First-principles data

With r²SCAN, we obtain for the (01-11) facet of YAl₂Ge₂ (space group P-3m1, trigonal) an E_vac − EF of 3.46 eV. Calculations on the (101) facet of CuCd₂MnS₄ (space group I-42m, tetragonal) with r²SCAN yield an E_vac − EF of 5.68 eV. Calculations on the (012) facet of RhPt₂ (space group Immm, orthorhombic) with r2SCAN+rVV10 yield an E_vac − EF of 5.34 eV. With r²SCAN, we obtain for the (121) facet of Li₅Au₆Al (space group P2/m, monoclinic) an E_vac − EF of 3.98 eV. Calculations on the (321) facet of A15 Mo₃Os with r²SCAN yield an E_vac − EF of 4.30 eV. With r²SCAN, we obtain for the (012) surface of BaCu2Si (space group Pmmn) an E_vac − EF of 3.10 eV. With r²SCAN, we obtain for the (311) facet of MoBe₂ (space group Fd-3m, cubic) an E_vac − EF of 4.42 eV. With PBEsol, we obtain for the (101) facet of Ni₃B₄ (space group Immm, orthorhombic) (treated as non-magnetic) an E_vac − EF of 5.27 eV. With r²SCAN, we obtain for the (111) facet of CsCl-type AuZn an E_vac − EF of 4.59 eV. Calculations on the (40-1) facet of Lu₂NiSi₆ (space group C2/m, monoclinic) (treated as non-magnetic) with r²SCAN yield an E_vac − EF of 4.33 eV. Calculations on the (310) surface of A15 Mo3Ge (space group Pm-3n) with r²SCAN yield an E_vac − EF of 4.35 eV. Calculations on the (100) facet of NaTaPd₆ (space group P4/mmm, tetragonal) with r²SCAN yield an E_vac − EF of 3.34 eV.